Compound & Theory & Remark & Result & experimental value \\
\hline
rhombohedral LaAlO₃(101̄4)/fluorite CaF₂(110) & r²SCAN+rVV10 with HSE06 band edges & - & valence-band offset (LaAlO₃ minus CaF₂) 2.93 eV; conduction-band offset (LaAlO₃ minus CaF₂) -1.31 eV & - \\
chalcopyrite AgGaTe₂(110)/cubic CdSe(110) & r²SCAN+rVV10 with dielectric-dependent hybrid r²SCAN band edges & not checked against measurements & valence-band offset (AgGaTe₂ minus CdSe) 1.07 eV; conduction-band offset (AgGaTe₂ minus CdSe) 0.47 eV & - \\
orthorhombic AgCu₂PS₄(010)/cubic CaTe(100) & r²SCAN+rVV10 with HSE06 band edges & - & valence-band offset (AgCu₂PS₄ minus CaTe) -0.83 eV; conduction-band offset (AgCu₂PS₄ minus CaTe) -0.36 eV & - \\
Fm-3m ZrO2(110) on Pnma BaI2(100) & r²SCAN+rVV10 with HSE06 band edges & - & valence-band offset (ZrO₂ minus BaI₂) -0.05 eV; conduction-band offset (ZrO₂ minus BaI₂) 1.05 eV & - \\
rhombohedral NaLuS₂(101̄4)/rhombohedral NaTmS₂(101̄4) & r²SCAN+rVV10 with HSE06 band edges & 4f levels left out & valence-band offset (NaLuS₂ minus NaTmS₂) 0.03 eV; conduction-band offset (NaLuS₂ minus NaTmS₂) 0.11 eV & - \\
cubic ZnAl₂O₄(110)/half-Heusler LiAlSi(110) & r²SCAN+rVV10 with HSE06 band edges & - & valence-band offset (ZnAl₂O₄ minus LiAlSi) -4.24 eV; conduction-band offset (ZnAl₂O₄ minus LiAlSi) 1.34 eV & - \\
tetragonal Si₃Ge(110) [diamond structure (100)]/chalcopyrite MgGeP₂(100), fit 2 & r²SCAN+rVV10 with dielectric-dependent hybrid r²SCAN band edges & not checked against measurements & valence-band offset (Si₃Ge minus MgGeP₂) 0.76 eV; conduction-band offset (Si₃Ge minus MgGeP₂) -0.70 eV & - \\
P42/nmc HfO2(101) on P63/mmc MoS2(0001) & r²SCAN+rVV10 with HSE06 band edges & - & valence-band offset (HfO₂ minus MoS₂) -2.39 eV; conduction-band offset (HfO₂ minus MoS₂) 2.47 eV & the interface of HfO2 with MoS2: conduction band offset 1.52 eV (HfO2's edge is the higher, monolayer MoS2) \\
hexagonal MoSe₂(0001)/tetragonal AlInAs₂(112) [zincblende (110)] & r²SCAN+rVV10 with HSE06 band edges & - & valence-band offset (MoSe₂ minus AlInAs₂) -0.08 eV; conduction-band offset (MoSe₂ minus AlInAs₂) -0.07 eV & - \\
orthorhombic RuAs₂(101)/TiO₂(110) (P4₂/mnm) & r²SCAN+rVV10 with HSE06 band edges & - & valence-band offset (RuAs₂ minus TiO₂) 2.58 eV; conduction-band offset (RuAs₂ minus TiO₂) 0.20 eV & - \\
hexagonal WSe₂(0001)/monoclinic LuTaO₄(010) & r²SCAN+rVV10 with HSE06 band edges & - & valence-band offset (WSe₂ minus LuTaO₄) 3.64 eV; conduction-band offset (WSe₂ minus LuTaO₄) -0.65 eV & - \\
zircon-type HfSiO₄(110)/orthorhombic BaGeO₃(001) & r²SCAN+rVV10 with HSE06 band edges & - & valence-band offset (HfSiO₄ minus BaGeO₃) -0.74 eV; conduction-band offset (HfSiO₄ minus BaGeO₃) 1.05 eV & - \\
cubic BP(110)/cubic KNiF₃(110) & r²SCAN+rVV10 with HSE06 band edges & - & valence-band offset (BP minus KNiF₃) 3.50 eV; conduction-band offset (BP minus KNiF₃) -0.79 eV & - \\
hexagonal WSe₂(0001)/stannite Cu₂CdGeTe₄(110) & r²SCAN+rVV10 with HSE06 band edges & - & valence-band offset (WSe₂ minus Cu₂CdGeTe₄) -0.53 eV; conduction-band offset (WSe₂ minus Cu₂CdGeTe₄) 0.36 eV & - \\
cubic LaAlO₃(110)/cubic ZnS(110) & r²SCAN+rVV10 with HSE06 band edges & - & valence-band offset (LaAlO₃ minus ZnS) -2.05 eV; conduction-band offset (LaAlO₃ minus ZnS) -0.59 eV & - \\
P63/mmc InGaO3(0001) on P42/mnm TiO2(110) & r²SCAN+rVV10 with HSE06 band edges & - & valence-band offset (InGaO₃ minus TiO₂) -0.38 eV; conduction-band offset (InGaO₃ minus TiO₂) -0.45 eV & - \\
monoclinic La₂Si₂O₇(011)/cubic PbTiO₃(110) & r²SCAN+rVV10 with HSE06 band edges & - & valence-band offset (La₂Si₂O₇ minus PbTiO₃) -0.99 eV; conduction-band offset (La₂Si₂O₇ minus PbTiO₃) 3.25 eV & - \\
cubic RuSi(100)/cubic CaSe(100) & r²SCAN+rVV10 with HSE06 band edges & - & valence-band offset (RuSi minus CaSe) 1.07 eV; conduction-band offset (RuSi minus CaSe) -1.08 eV & - \\
Pbca HfO2(010) on Pnma YScO3(110) & r²SCAN+rVV10 with HSE06 band edges & - & valence-band offset (HfO₂ minus YScO₃) -0.72 eV; conduction-band offset (HfO₂ minus YScO₃) -1.02 eV & - \\
Pnma GeSe(001) on F-43m AlP(110) & r²SCAN+rVV10 with HSE06 band edges & - & valence-band offset (GeSe minus AlP) 0.81 eV; conduction-band offset (GeSe minus AlP) -0.13 eV & - \\
orthorhombic Rb₂Se₃(110)/rhombohedral YOF(0001) & r²SCAN+rVV10 with HSE06 band edges & - & valence-band offset (Rb₂Se₃ minus YOF) 2.91 eV; conduction-band offset (Rb₂Se₃ minus YOF) -2.20 eV & - \\
tetragonal ZnGeAs₂(101)/tetragonal CuAlSe₂(101), fit 2 & HSE06 & this method missed its lab check & valence-band offset (ZnGeAs₂ minus CuAlSe₂) 0.25 eV; conduction-band offset (ZnGeAs₂ minus CuAlSe₂) -1.01 eV & - \\
Pnma LaGaO3(001) on Fd-3m La2Hf2O7(110) & r²SCAN+rVV10 with HSE06 band edges & - & valence-band offset (LaGaO₃ minus La₂Hf₂O₇) -0.30 eV; conduction-band offset (LaGaO₃ minus La₂Hf₂O₇) -0.70 eV & - \\
cubic CdSe(110)/cubic La₂Hf₂O₇(110) & r²SCAN+rVV10 with HSE06 band edges & - & valence-band offset (CdSe minus La₂Hf₂O₇) 1.45 eV; conduction-band offset (CdSe minus La₂Hf₂O₇) -3.06 eV & - \\
ferroelectric orthorhombic HfO₂(110)/trigonal GaAsO₄(011̄2) & r²SCAN+rVV10 with HSE06 band edges & - & valence-band offset (HfO₂ minus GaAsO₄) 1.66 eV; conduction-band offset (HfO₂ minus GaAsO₄) 2.39 eV & - \\
InSe(0001) (P6₃/mmc)/cubic BeSe(110) & r²SCAN+rVV10 with HSE06 band edges & - & valence-band offset (InSe minus BeSe) 0.67 eV; conduction-band offset (InSe minus BeSe) -1.55 eV & - \\
fluorite ThO₂(111)/rhombohedral Al₄C₃(0001) & r²SCAN+rVV10 with HSE06 band edges & - & valence-band offset (ThO₂ minus Al₄C₃) -2.99 eV; conduction-band offset (ThO₂ minus Al₄C₃) 0.90 eV & - \\
cubic AlP(110)/cubic CsPbF₃(110) & r²SCAN+rVV10 with HSE06 band edges & - & valence-band offset (AlP minus CsPbF₃) 0.68 eV & - \\
half-Heusler HoNiSb(110)/tetragonal NbO₂(100) & r²SCAN+rVV10 with HSE06 band edges & 4f levels left out & valence-band offset (HoNiSb minus NbO₂) 0.91 eV; conduction-band offset (HoNiSb minus NbO₂) -0.19 eV & - \\
Cmcm Gd3NbO7(100) on F-43m AlSb(110) & r²SCAN+rVV10 with HSE06 band edges & 4f levels left out & valence-band offset (Gd₃NbO₇ minus AlSb) -3.46 eV; conduction-band offset (Gd₃NbO₇ minus AlSb) -0.75 eV & - \\
tetragonal ZnSiAs₂(110)/cubic InSb(110) & r²SCAN+rVV10 with HSE06 band edges & - & valence-band offset (ZnSiAs₂ minus InSb) -0.42 eV; conduction-band offset (ZnSiAs₂ minus InSb) 1.18 eV & - \\
tetragonal HfO₂(001)/tetragonal SnF₄(001) & r²SCAN+rVV10 with HSE06 band edges & - & valence-band offset (HfO₂ minus SnF₄) 1.79 eV; conduction-band offset (HfO₂ minus SnF₄) 2.55 eV & - \\